compound & space group & case & method & remark & result \\
\hline
dissociation of adsorbed H₂ into 2 H adatoms on Ru(0001) at a Cp coverage of 1.3 nm⁻² & - & in-plane cell area 1.59 nm² & optB88-vdW//rev-vdW-DF2 & the same calculation in rev-vdW-DF2 missed its lab check on clean surfaces' barriers & forward activation barrier from the adsorbed reactant 0.03 eV; reverse Ea relative to isolated adsorbed products 0.72 eV; saddle-point energy with respect to the gaseous reactant -0.37 eV \\
individual Zr atom on a free-standing 1H-MoS₂ monolayer in which O occupies one S site of the upper S plane & - & - & RPBE on r2SCAN+rVV10 geometries & the same calculation in r2SCAN+rVV10 missed its lab check; a lower state that displaces an atom of the sheet isn't counted & adsorption energy at the most stable site, relative to the isolated atom (positive = bound) 3.51 eV; energy change from an adatom on the pristine sheet to the most stable site -0.99 eV \\
pristine Cu(111) & - & ordered monolayer of the phosphonic acid C6H7O3P (R-PO(OH)2 → RPO3* + H2, R = phenyl), 4.55 × 10¹⁴ molecules/cm², 2 per cell & optB88-vdW on rev-vdW-DF2 geometries & this kind of calculation missed its lab check; such changes were mostly too negative; noisy by about 0.05 eV & WF shift vs. uncoated substrate -1.21 eV \\
the aqueous cleavage of the Si-Si bond of SiH2(OH)-Si(OH)3 (a cluster model of silicon) by F⁻ & - & 3 further explicit waters, etchant at 1 mol/L, associative path & LC-ωPBE-D3(BJ)/SMD//B3LYP-D4 & this method missed its lab check; the vibrations don't confirm a saddle & G_rel of the 1st TS (forming Si–F bond, 25 °C, zero at separated reactants) 41.8 kJ mol⁻¹ \\
initially bare CoSi2(111), ending in a Si-Co-Si trilayer, after adsorbing 12.8 H per nm² & - & reaction 1/2 H2(g) → H(surface), 1.10 nm² cell & rev-vdW-DF2//r2SCAN+rVV10 & not checked against measurements & cumulative average reaction energy up to this coverage, starting from zero -0.31 eV; mean ΔE_rxn from 8.2 nm⁻² up to this coverage -0.17 eV \\
bare W(110) & - & reaction HfCl4 → HfCl3* + Cl* at a full inhibitor layer of (dimethylamino)trimethylsilane (bound by SiMe3(NMe2) → SiC5H14N* + ½ H2; 2.0 per nm²), 1.48 nm² cell & optB88-vdW//r2SCAN+rVV10 & not checked against measurements; the inhibitors move aside, over an unknown barrier & adsorbed-product state energy with respect to the isolated reactants -1.36 eV \\
AlAs (aluminium arsenide) & F-43m & glide on (111) with slip vector 1/6[11-2], glide set, 3% tensile strain normal to the slip plane, including the work done against the constant normal stress & DFT (r2SCAN) & - & length of the slip vector, b 2.318 Å \\
rhombohedral barium metatitanate & R3m & Ge_Ti, under the most favourable growth conditions for the dopant, Δμ_Ge = 0 eV and Δμ_Ti = -4.55 eV relative to the elemental phases & r2SCAN with HSE06 band edges + a polaron self-interaction correction & not checked against measurements & defect formation energy ΔHD,q (q = +1, EF = EV) 0.21 eV \\
aqueous Si–H oxidation of SiH₃-H with peracetic acid as the oxidant & - & single-step oxidation in 1 M etchant, 3 extra water molecules treated explicitly & PBE0-D3(BJ)/SMD//B3LYP-D4 & this method missed its lab check & effective activation Gibbs energy at 25 °C (maximum rise above the lowest preceding minimum, reactants included) 118.4 kJ mol⁻¹; log10 of the pseudo-first-order Eyring rate constant per bond in s⁻¹ at 25 °C and 1 mol/L etchant -8.0 \\
the gas-phase dissociative ionization e⁻ + BFBr2 → BFBr⁺ + Br + 2 e⁻ & - & - & PBE0-D3(BJ)//ωB97X-D3(BJ) & not checked against measurements & thermochemical reaction threshold ΔE(0 K) 12.07 eV \\
an isolated pair of neutral Kr and Ta atoms & - & lowest electronic state found, positive if the Ta end is positive & scalar-relativistic r2SCAN & - & electric dipole moment at an internuclear distance of 2.4 Å -1.95 D; electric dipole moment at an internuclear distance of 2.6 Å -2.63 D; electric dipole moment at an internuclear distance of 2.8 Å -2.31 D; electric dipole moment at an internuclear distance of 3 Å -1.89 D; electric dipole moment at an internuclear distance of 3.25 Å -1.37 D; electric dipole moment at an internuclear distance of 3.5 Å -0.94 D \\
HfZrO4 & P-1 & Na on Zr's site, an ordered alloy & DD-RSH-CAM & a further charge may be stable & maximum stable charge state, q_max 1 e; lowest charge state that is stable -3 e \\